SrPbMgH6 (P3m1, trigonal), shear strain of +1.2% between the [0001] and [1-100] directions / hybrid DFT (HSE06) / strong-absorption onset (α = 10 μm⁻¹) 3.622 eV / reflectance at 589 nm 19.80 % / refractive index at a wavelength of 589 nm 2.603 / extinction coefficient at 589 nm 0.000 / refractive index at a wavelength of 193 nm 1.564 / extinction coefficient at 193 nm 1.754
AuCl3 (P21/c), +0.75% biaxial strain in the (001) plane / revPBE0 / calculated min. direct gap 3.277 eV / median of the optical transition energies 7.884 eV
Co3Ni4 (C2/m, monoclinic) / mBEEF (remark: doubtful: it includes the strain energy of another functional's geometry) / formation enthalpy -0.04 eV/atom
Ti2Pd2GaSb (Fdd2, orthorhombic) / DFT (PBEsol) (remark: doubtful: it relaxed to a cell whose proportions differ from the given one's by over 8%) / calculated energy band gap 0.58 eV
Ni4Ga3Ge (R3, rhombohedral) / DFT (PBEsol) / density of states within about 0.2 eV of the Fermi energy 0.250 states/eV per atom
BaSr2ZnSb2O (I4mm, tetragonal) / DFT (r2SCAN) / atomic volume 32.1 Å³/atom
TiTaMoCo (Imm2) / DFT (r2SCAN) / bulk elastic modulus 185 GPa
TaNb6WC4 (P3m1), at 4 GPa / DFT (LDA) / density of states within about 0.4 eV of the Fermi energy 0.452 states/eV per atom
HfPo (Fm-3m) / HISS+SOC (remark: doubtful) / Fermi-surface average of vF 5.747 10⁵ m/s
SbIn3Te6 (P21/m, monoclinic) / DFT (r2SCAN) / mean radius of the first coordination shell around the tellurium site 3.016 Å
Ca6Zn2N (Fm-3m, cubic) / DFT (r2SCAN) / formation enthalpy -0.37 eV/atom
Co6Pd5Ni (Immm, orthorhombic) / PET-OMat-S (machine-learned potential) (remark: doubtful: it relaxed to a cell whose proportions differ from the given one's by over 8%) / bulk elastic modulus 158 GPa